Simulation summary

compound	symmetry	case	method	remark	result
alpha-quartz SiO2	P3221	C on O's site next to interstitial H, charge -1, C1 symmetry, local vibrational mode: the highest of 2, mainly a stretch of C-H	HSE06 at r2SCAN's lattice	-	harmonic vibrational frequency 3218 cm-1
tetragonal zirconium(IV) oxide	-	Mn at an interstitial site (Mn_i)	HSE06 hybrid DFT	this charge state isn't settled	Mn–O nearest-neighbour bond length for charge +7 1.82 angstrom; Mn–O nearest-neighbour bond length for charge +6 1.81 angstrom; Mn–O nearest-neighbour bond length for charge +4 1.84 angstrom; Mn–O nearest-neighbour bond length for charge +3 1.85 angstrom; Mn–O nearest-neighbour bond length for charge +2 2.06 angstrom; Mn–O nearest-neighbour bond length for charge +1 2.13 angstrom
otherwise hydrogen-terminated Si(001) 2x1 surface	-	reaction SiCl3* + H* → SiCl2* + HCl(g) (elimination from an adsorbed fragment; the group's Cl leaves with the other site's H) at neighbouring atoms of two dimers in one row (Si-SiCl3 and Si-H), surface supercell of 2.36 nm²	RPBE//r2SCAN+rVV10	not checked against measurements; a lower path may exist	activation energy 3.04 eV
InGaZnO4 in the amorphous phase	-	In atom (neighbours O at 2.00, 2.13 and 2.15 Å; H at 1.73 Å; nearest metal Zn at 3.29 Å; 1.73 Å from the defect) at an O vacancy holding one H (charge -1; as H on metal; the missing O was bonded to 3 In and 1 Zn; nearest metals Zn at 1.5 Å, Zn at 1.7 Å, Zn at 1.8 Å, Zn at 2.4 Å and Zn at 3.2 Å)	r2SCAN ΔSCF	not checked against measurements; a learned potential made the glass; metals trap two of the electrons, and in HSE06 such forms are almost never as stable as charge +1; includes a lasting rearrangement of the glass; without the cell's charged background, about 0.2 eV higher per unit of positive charge	In 3d XPS binding energy shift vs. the mean over In atoms in the defect-free film -0.14 eV